Sr2MgP2 in Pnma, orthorhombic / r2SCAN+rVV10 / crystallographic density Dx: 3.23 g/cm³ / ΔE vs. competing phases: 14 meV/atom / cohesion energy: 3.78 eV/atom
NiFe2O2F4 in C2/m, monoclinic / DFT-PBE / crystallographic density Dx: 4.57 g/cm³ / ΔE vs. competing phases: 119 meV/atom / cohesion energy: 4.44 eV/atom
NdGdO3 in Cmc21 / DFT (r2SCAN) / crystallographic density Dx: 7.64 g/cm³ / ΔE vs. competing phases: 30 meV/atom
MgTiNb2S6 in R-3, rhombohedral / DFT (r2SCAN) / crystallographic density Dx: 3.95 g/cm³ / ΔE vs. competing phases: 120 meV/atom / cohesion energy: 5.07 eV/atom / DOS at the Fermi level: 0.54 per eV per atom
ordered SrSn0.5Ge0.5O3 in R-3, rhombohedral / DFT (r2SCAN) / crystallographic density Dx: 6.35 g/cm³ / ΔE vs. competing phases: 45 meV/atom / cohesion energy: 5.23 eV/atom
Pd2SeI2 in I4_1/amd, tetragonal / DFT (r2SCAN) / crystallographic density Dx: 5.21 g/cm³ / ΔE vs. competing phases: 32 meV/atom / cohesion energy: 2.95 eV/atom
RhTeBr in F-43m, cubic / DFT-PBE / crystallographic density Dx: 6.08 g/cm³ / ΔE vs. competing phases: -31 meV/atom / cohesion energy: 3.62 eV/atom
Li2MgSnSe4 in I-4, tetragonal / r2SCAN+rVV10 / crystallographic density Dx: 3.86 g/cm³ / ΔE vs. competing phases: -9 meV/atom / cohesion energy: 3.50 eV/atom [experiment: Li2MgSnSe4 (orthorhombic): density 3.867 g/cm³ (calculated from X-ray cell)]
K2OsAs2 in Ibam / DFT (r2SCAN) / crystallographic density Dx: 4.76 g/cm³ / cohesion energy: 3.46 eV/atom / DOS at the Fermi level: 0.517 per eV per atom
KMnI3 in Pnma, orthorhombic / r2SCAN+U+rVV10 / crystallographic density Dx: 4.44 g/cm³ / ΔE vs. competing phases: 31 meV/atom
Na6Be2O5 in P-1, triclinic / DFT-PBE / crystallographic density Dx: 2.35 g/cm³ / ΔE vs. competing phases: -6 meV/atom / cohesion energy: 4.01 eV/atom [experiment: Na6Be2O5 (tetragonal): density 2.38 g/cm³]
PdCrF6 in R-3, rhombohedral / r2SCAN+U / crystallographic density Dx: 4.72 g/cm³
Gd2OS2 in P21/c / DFT-PBE / crystallographic density Dx: 6.50 g/cm³ / ΔE vs. competing phases: 7 meV/atom / cohesion energy: 5.93 eV/atom
Ca2CuFeO3Se in P4/nmm, tetragonal / DFT (r2SCAN) / crystallographic density Dx: 4.81 g/cm³ / ΔE vs. competing phases: 11 meV/atom / cohesion energy: 5.05 eV/atom
PbCr2O4 in Fd-3m / DFT-PBE / crystallographic density Dx: 6.91 g/cm³ / ΔE vs. competing phases: 116 meV/atom / cohesion energy: 4.99 eV/atom
Na2Hg2S3 in I213 / r2SCAN+rVV10 / crystallographic density Dx: 4.23 g/cm³ / ΔE vs. competing phases: 154 meV/atom / cohesion energy: 2.43 eV/atom
PdPtSnO6 in R3, rhombohedral / r2SCAN+rVV10 / crystallographic density Dx: 8.08 g/cm³ / ΔE vs. competing phases: 104 meV/atom / cohesion energy: 4.40 eV/atom
RbV(CO3)2 in R-3m, rhombohedral / r2SCAN+rVV10 / crystallographic density Dx: 3.46 g/cm³ / ΔE vs. competing phases: 10 meV/atom / cohesion energy: 5.77 eV/atom
Ca2MnSbO6 in P-1, triclinic / DFT (r2SCAN) / crystallographic density Dx: 5.01 g/cm³ / ΔE vs. competing phases: 3 meV/atom / cohesion energy: 5.19 eV/atom
KAgV2O6 in C2, monoclinic / r2SCAN+U / crystallographic density Dx: 3.63 g/cm³ / ΔE vs. competing phases: 33 meV/atom
RbSc2Cl6 in Fd-3m, cubic / DFT (r2SCAN) / crystallographic density Dx: 2.22 g/cm³ / cohesion energy: 4.11 eV/atom / DOS at the Fermi level: 0.28 per eV per atom
Al2Ge2O7 in P-31m, trigonal / r2SCAN+rVV10 / crystallographic density Dx: 3.76 g/cm³ / ΔE vs. competing phases: 113 meV/atom / cohesion energy: 5.69 eV/atom
RbCoO2 in Ima2, orthorhombic / r2SCAN+U / crystallographic density Dx: 4.40 g/cm³ [experiment: RbCoO2 (orthorhombic, Pbca): density 4.46 g/cm³ (powder, directly measured, not X-ray density)]
BaLaO2Br in I4_1/amd, tetragonal / r2SCAN+D3 / crystallographic density Dx: 5.35 g/cm³ / ΔE vs. competing phases: 48 meV/atom